First-principles data

Compound, Case, Method, Remark, Result
interstitial C atom in the vicinity of the a-Al2O3/a-InGaZn4O7 interface, "3.5 Å into the amorphous InGaZn4O7 from interface 2, bonded to 3 O at charge +4, bonded to 1 In + 2 O at charge +2", TASK, one site in one model; shallow levels aren't counted; includes a wider rearrangement of the stack, stable charge with the Fermi level at the VBM of amorphous InGaZn4O7 4 e; stable charge with the Fermi level at the CBM of amorphous InGaZn4O7 2 e
O vacancy decorated with NH near the interface of amorphous HfO2 on amorphous InGaZn4O7, 0.6 Å into the amorphous InGaZn4O7 from interface 1, HSE06, one site in one model; shallow levels aren't counted; the passivant doesn't stay bonded at the defect; includes a wider rearrangement of the stack; a more oxidized form may be more stable; its depth differs with its charge, stable charge with the Fermi level at the VBM of amorphous InGaZn4O7 6 e